Computed values

| crystal | space group | system | functional | result |
|---|---|---|---|---|
| zinc beryllium telluride (ZnBe2Te3) | Imm2, no. 44 | - | r2SCAN+rVV10 | cell volume per atom 24.2 Å³ per atom |
| yttrium telluride (Y5Te8) | C2/m, no. 12 | (20-1)-oriented surface | r2SCAN+rVV10 | specific surface energy 0.51 J m-2 |